First-principles data

clean (111) facet of Cu, tricarbonyl(trimethylenemethane)ruthenium adsorbed on a full inhibitor layer of butanethiol (bound by BuSH → C4H9S* + ½ H2; 6.1 per nm²), 1.48 nm² supercell, gas pressure 10 Pa by transition-state theory on rev-vdW-DF2//r²SCAN+rVV10 (remark: not checked against measurements; with estimated vibrations) → log10 θ_mol,eq (fractional, non-reactive) at 250 °C -11.8
amorphous Al2O3 with 7.2 OH per nm², Mo(CO)6 adsorbed on a full inhibitor layer of butylphosphonic acid (bound by BuPO3H2 + OH* → PC4H10O3* + H2O; 5.4 per nm²), less one molecule per cell,, 1.11 nm² cell, gas at 10 Pa by transition-state theory on r²SCAN+rVV10 (remark: not checked against measurements; one patch of a glass that a learned potential made; the reference layer relaxed to a lower form; the slab has a lower form; with estimated vibrations) → log10 θ_mol,eq (fractional, non-reactive) at 250 °C -7.4
amorphous Si3N4 with surface densities of 4.3 NH2 and 4.3 NH per nm², tetrakis(dimethylamido)hafnium adsorbed on a full inhibitor layer of hexafluoroacetylacetone (enol) (bound by Hhfac + NH2* → C5HO2F6* + NH3; 1.7 per nm²), 1.16 nm² supercell, gas pressure 10 Pa by transition-state theory on rev-vdW-DF2//r²SCAN+rVV10 (remark: not checked against measurements; one patch of a glass that a learned potential made; the slab has a lower form; with estimated vibrations) → log10 θ_mol,eq (fractional, non-reactive) at 250 °C -10.6
amorphous HfO2 surface bearing 6.7 OH groups per nm², butanoic acid adsorbed, 1.19 nm² supercell, gas pressure 10 Pa by transition-state theory on ωB97M-V//r²SCAN+rVV10 (remark: not checked against measurements; one patch of a glass that a learned potential made) → log10 θ_mol,eq (fractional, non-reactive) at 250 °C -0.1
amorphous SiO2 with 4.1 OH per nm², H2 adsorbed on a full inhibitor layer of HCOOH (bound by HCOOH + OH* → CHO2* + H2O; 4.1 per nm²), 1.45 nm² cell, gas at 10 Pa by transition-state theory on optB88-vdW//r²SCAN+rVV10 (remark: r2SCAN+rVV10 missed its lab check on layers' densities and losses; one patch of a glass that a learned potential made; the slab has a lower form) → log10 θ_mol,eq (fractional, non-reactive) at 250 °C -7.1
amorphous Ta2O5 surface bearing 4.7 OH groups per nm², dicarbonyl(cyclopentadienyl)(ethyl)ruthenium adsorbed, 1.27 nm² supercell, gas pressure 10 Pa by transition-state theory on ωB97M-V//r²SCAN+rVV10 (remark: not checked against measurements; one patch of a glass that a learned potential made; the slab has a lower form) → log10 θ_mol,eq (fractional, non-reactive) at 250 °C -3.7
clean (110) facet of Mo, MoO2Cl2 adsorbed on a full inhibitor layer of butanoic acid (bound by nPrCOOH → C4H7O* + O* + ½ H2; 3.9 per nm²), less one molecule per cell,, 1.54 nm² supercell, gas pressure 10 Pa by transition-state theory on rev-vdW-DF2//r²SCAN+rVV10 (remark: not checked against measurements; with estimated vibrations) → log10 θ_mol,eq (fractional, non-reactive) at 400 °C 0.0
bare W(110), Hf(NO3)4 adsorbed on a full inhibitor layer of acetylacetone (enol) (bound by Hacac → C5H7O2* + ½ H2; 2.7 per nm²), 1.48 nm² cell, gas at 10 Pa by transition-state theory on rev-vdW-DF2//r²SCAN+rVV10 (remark: not checked against measurements; with estimated vibrations) → log10 θ_mol,eq (fractional, non-reactive) at 250 °C -7.7